SnF4 bulk [I4/mmm], etch reaction SnF4(s) + 3 CH3OH(g) → SnF(OCH3)3(g) + 3 HF(g) by ωB97M-V//r²SCAN+rVV10 (remark: only r2SCAN+rVV10 has a lab check's verdict) → overall reaction energy per atom removed 2.76 eV
α-AlF3, (11-20) surface, reaction Al* + 3 F* + SiI4(g) → Al vacancy + AlF2I(g) + SiFI3(g) at a top Al atom (originally bonded to 5 F), periodic surface cell, 1.39 nm² in area by HSE06-D3(BJ)//r²SCAN+rVV10 (remark: r2SCAN+rVV10 missed its lab check on which materials etch) → overall reaction energy per atom removed 3.75 eV
β-ZrF4(100) with one additional formula unit of ZrF4, reaction Zr* + 4 F* + 4 iPrOH(g) → Zr(OiPr)4(g) + 4 HF(g) at the added Zr atom (originally bonded to 6 F), periodic surface cell, 1.54 nm² in area by r²SCAN+rVV10 (remark: this method missed its lab check on which materials etch) → overall reaction energy per atom removed 3.87 eV
(-111) HfF4 surface, reaction Hf* + 4 F* + 3 Ga(NMe2)3(g) → Hf vacancy + HfF(NMe2)3(g) + 3 GaF(NMe2)2(g) at a top Hf atom (originally bonded to 6 F), periodic surface cell, 1.78 nm² in area by rev-vdW-DF2//r²SCAN+rVV10 (remark: r2SCAN+rVV10 missed its lab check on which materials etch) → overall reaction energy per atom removed 3.57 eV
GaF3(01-12) at its fivefold site, reaction Ga* + 3 F* + 2 H2O(g) → Ga vacancy + GaF(OH)2(g) + 2 HF(g) at a top Ga atom (originally bonded to 5 F), 2.01 nm² cell by HSE06-D3(BJ)//r²SCAN+rVV10 (remark: r2SCAN+rVV10 missed its lab check on which materials etch) → overall reaction energy per atom removed 4.58 eV
(110) MgF2 surface, reaction Mg* + 2 F* + 2 N2H4(g) → Mg vacancy + MgF2(N2H4)2(g) at a top Mg atom (originally bonded to 5 F), periodic surface cell, 1.58 nm² in area by HSE06-D3(BJ)//r²SCAN+rVV10 (remark: not checked against measurements) → overall reaction energy per atom removed 3.38 eV
fluorinated monoclinic ZrO2(-111), with 18.0 F per nm², reaction Zr* + 4 F* + 2 CH3SH(g) → Zr vacancy + ZrF2(SCH3)2(g) + 2 HF(g) at a top Zr atom (originally bonded to 6 F; already out on the surface, 6.4 Å from its lattice site), in a rebuilt form of the surface, 1.33 nm² cell by rev-vdW-DF2//r²SCAN+rVV10 (remark: r2SCAN+rVV10 missed its lab check on which materials etch; the surface has many rebuilt forms, and lower ones may exist; the surface is metastable, as it has a lower form) → overall reaction energy per atom removed 3.88 eV